Cu₂ScO₄ (space group No. 88), Vac_Sc⁰, 28-atom cell | LDA | density of states within about 0.4 eV of the Fermi level: 0.328 states/eV per atom | net spin moment of the cell: 0.002 μB | largest spin moment on one atom: 0.000 μB
Ir₈W (space group No. 139), Ag_Ir (next to 11 Ir and 1 W), 1 in 24 | r2SCAN+SOC | density of states within about 0.4 eV of the Fermi level: 0.742 states/eV per atom
ordered Sr₀.₅Ca₀.₅N₂ (space group No. 5), Ba_Ca, 11.1% Ba | PBEsol | density of states within about 0.4 eV of the Fermi level: 0.450 states/eV per atom
CuPd₇P₂ (space group No. 69), Au_Pd (12-fold site), 1 in 21 | r2SCAN | density of states within about 0.4 eV of the Fermi level: 0.440 states/eV per atom
Cu₂AuSiS₄ (space group No. 121) | r2SCAN (remark: doubtful: the average over energy may be far from the value at the Fermi level itself, and can even change the other way) | density of states within about 0.4 eV of the Fermi level: 0.503 states/eV per atom
Bi₃Sc₅SbTe (space group No. 8) | r2SCAN | density of states within about 0.4 eV of the Fermi level: 0.341 states/eV per atom | energy of mixing from Sc5Bi4Te and Sc5Sb4Te in the I4/m structure: 0.624 meV/atom
NbCoAs (space group Pnma) | r2SCAN | density of states within about 0.4 eV of the Fermi level: 0.727 states/eV per atom
Cu3Al (space group Pm-3n), Pb substituting for Al, 1 in 8 | PBEsol | density of states within about 0.4 eV of the Fermi level: 0.254 states/eV per atom
moly disilicide (space group No. 62) | r2SCAN+SOC | density of states within about 0.4 eV of the Fermi level: 0.098 states/eV per atom
Al₄CuPdY₂ (space group No. 38), Au_Cu, 1 in 4 | HSE06 | density of states within about 0.4 eV of the Fermi level: 0.239 states/eV per atom
SnGaAuZr (space group No. 47) | r2SCAN | density of states within about 0.4 eV of the Fermi level: 0.417 states/eV per atom
V₂CS (space group No. 166), I_S, 1 in 7 | HSE06 | density of states within about 0.4 eV of the Fermi level: 0.384 states/eV per atom
ordered Ta₀.₂₅Nb₀.₇₅W (space group No. 47) | HISS | density of states within about 0.4 eV of the Fermi level: 0.637 states/eV per atom
Pd₃LiSr₃ (space group No. 63) | PBEsol | density of states within about 0.4 eV of the Fermi level: 0.420 states/eV per atom | shear modulus (Hill average): 20.32 GPa | Young's modulus (Hill average): 53.07 GPa | highest zone-centre vibration of the computed cell: 369.9 cm⁻¹ | Poisson's ratio (Hill average): 0.306 | longitudinal speed of sound in a polycrystal: 3.566 km/s
CoNiCuSi (space group F-43m) | HSE06 | density of states within about 0.4 eV of the Fermi level: 0.311 states/eV per atom | spin polarisation near the Fermi level: -18.33 %
WZr₃HfC₅ (space group No. 160), Hf_Zr⁰ (site 2 of 3), 30-atom cell | HSE06 (remark: doubtful: the cells may differ in a second way, such as a distortion that only some of them made, so their differences needn't come from the stated change) | density of states within about 0.4 eV of the Fermi level: 0.136 states/eV per atom
ordered HfNbS₃.₅Te₀.₅ (space group No. 8), As_S (site 2 of 7), 1 in 14 | r2SCAN+D3(BJ)-ATM+SOC | density of states within about 0.4 eV of the Fermi level: 0.416 states/eV per atom
InAl2N2As (space group Cm), S substituting for N (site 1 of 4), 1 in 12 | PBEsol | density of states within about 0.4 eV of the Fermi level: 0.090 states/eV per atom
AlRh₃ (space group No. 127) | HSE06 | density of states within about 0.4 eV of the Fermi level: 0.534 states/eV per atom
Pd₅YSi (space group No. 123), Cu_Pd (12-fold site), 1 in 20 | AM05 | density of states within about 0.4 eV of the Fermi level: 0.184 states/eV per atom
Zr3Nb2N5 (space group C2/m) | rev-vdW-DF2 | density of states within about 0.4 eV of the Fermi level: 0.333 states/eV per atom
Ta₄C₂SbAs (space group No. 187) | r2SCAN+D3(BJ)-ATM+SOC | density of states within about 0.4 eV of the Fermi level: 0.346 states/eV per atom
Ir₃VY₂ (space group No. 166), W_V, 1 in 4 | PBEsol | density of states within about 0.4 eV of the Fermi level: 0.586 states/eV per atom
La3YSb4 (space group Cmmm), neutral La vacancy (site 1 of 2), 32-atom cell | r2SCAN | density of states within about 0.4 eV of the Fermi level: 0.434 states/eV per atom